First-principles data

Within PBEsol ΔSCF on r2SCAN+rVV10 geometries, a surface Al atom (bonded to 7 Al, and to N of the adsorbate; 0.3 Å above the adsorbate-free surface's top heavy atom) beside intact adsorbed N2H4 on bare Al(111) (coverage 0.91 per nm²) (remark: its lab check passed, but had no case like this) is found to have an Al 2p3/2 BE (vs. EF, one-point calibration to experiment) of 73.03 eV and a ΔBE(Al 2p3/2) vs. the substrate peak of 0.39 eV.